Simulation summary

compound  case  functional  result
gaseous BaH2⁻  doublet, anion of: barium dihydride  ωB97X-D3(BJ)  Hirshfeld charge q(Ba) -0.18 e; partial charge per H atom (Hirshfeld) -0.41 e; Hirshfeld ρs(Ba) 0.97; Hirshfeld spin population ρ_spin of each H 0.01
gaseous BaS⁻  doublet, anion of: barium monosulfide  ωB97X-D3(BJ)  Hirshfeld charge q(Ba) -0.08 e; Hirshfeld charge q(S) -0.92 e; Hirshfeld ρs(Ba) 0.99; Hirshfeld ρs(S) 0.01
gaseous BaCl2⁺  doublet, cation of: barium dichloride  ωB97X-D3(BJ)  Hirshfeld charge q(Ba) 1.24 e; partial charge per Cl atom (Hirshfeld) -0.12 e; Hirshfeld ρs(Ba) 0.01; Hirshfeld spin population ρ_spin of each Cl 0.50
gaseous BaS  name: barium monosulfide  ωB97X-D3(BJ)  Hirshfeld charge q(Ba) 0.78 e; Hirshfeld charge q(S) -0.78 e
gaseous Ba(OH)  name: hydroxobarium  ωB97X-D3(BJ)  Hirshfeld charge q(Ba) 0.43 e; total Hirshfeld charge on the hydroxido ligand -0.43 e; Hirshfeld ρs(Ba) 0.99; unpaired spin population on the hydroxyl ligand from Hirshfeld analysis 0.01